Calculated properties

## monoclinic BaTeSe2 (C2/c, No. 15), (001) surface, 3.6 Å thin film
DFT-HSE06 results
calculated VBM–CBM gap: 1.98 eV

## triclinic NaSO4 (P-1, No. 2), (001) surface, 17.3 Å thin film
HISS results
calculated VBM–CBM gap: 7.97 eV

## W2TiMoS8 (Pmm2)
r2SCAN+rVV10 results
calculated VBM–CBM gap: 0.00 eV

## hexagonal Y2TeS (P63/mmc, No. 194), (11-20) surface, 4.0 Å thin film
vdW-DF2 results
calculated VBM–CBM gap: 0.00 eV

## orthorhombic SrMg5In2 (Immm, No. 71), (010) surface, 8.7 Å thin film
DFT-HSE06 results
calculated VBM–CBM gap: 0.00 eV

## tetragonal Hg2SiTe4 (I-42m, No. 121), (101) surface, 11.1 Å thin film
HISS results
calculated VBM–CBM gap: 2.10 eV

## orthorhombic Fe4Co (Fmmm, No. 69)
optB88-vdW results
calculated VBM–CBM gap: 0.00 eV

## monoclinic Sr2ScSbO6
DFT-PBEsol results
calculated VBM–CBM gap: 3.80 eV

## Sc4Rh2AuCu (R-3m)
DFT-HSE06 results
calculated VBM–CBM gap: 0.00 eV

## tetragonal Mg2Au2Ag (P4/mbm, No. 127), (101) surface, 11.9 Å thin film
DFT-HSE06 results
calculated VBM–CBM gap: 0.00 eV

## AlGa7C6 (Pm)
DFT-r2SCAN results
calculated VBM–CBM gap: 0.71 eV

## rhombohedral Pt5Cu3 (R-3m, No. 166)
DFT-r2SCAN results
calculated VBM–CBM gap: 0.00 eV